DFT results

Crystal	Symmetry	Functional	Result
BiSn2Te3	Immm	r2SCAN+rVV10	elastic constant C11 85.0 GPa; elastic constant C12 20.6 GPa; elastic constant C13 53.5 GPa; elastic constant C22 116 GPa; elastic constant C23 2.3 GPa; elastic constant C33 82.9 GPa
C12H12CuN2O8	P-1	r2SCAN+rVV10	site-projected magnetic moment of N 0.05 Bohr magnetons; site-projected magnetic moment of Cu 0.69 Bohr magnetons